DFT results

We ran HISS + transition-state theory with a kT/h prefactor on an O vacancy close to the o-HfO<sub>2</sub>(100)/a-SiO<sub>2</sub> heterointerface (3.0 Å into the orthorhombic HfO2 from interface 1, total charge +1, reaction: H in the O vacancy → the vacancy + H on a nearby anion) (remark: one path at one site in one model; not checked against measurements) and found that its log10 of the zero-point-corrected forward rate per second (at 125 °C) is -27.2, its log10 of the zero-point-corrected forward rate per second (at 400 °C) is -10.6, its log10 of the zero-point-corrected reverse rate per second (at 125 °C) is -2.1 and its log10 of the zero-point-corrected reverse rate per second (at 400 °C) is 4.3.
We ran PBEsol on HSE06 geometries on antimony incorporated on the nitrogen sublattice in wurtzite AlN (P6<sub>3</sub>mc, #186) (charge +1, spin 1/2, about C3v symmetry, nucleus: Al with 4 N at 1.88 to 1.90 Å, 3.56 Å from the atom with the most spin, mean of 6 alike) and found that its quadrupole coupling eQVzz/h of ²⁷Al is 2.10 MHz and its net spin on the atom (in its Voronoi cell) is 0.000 electrons.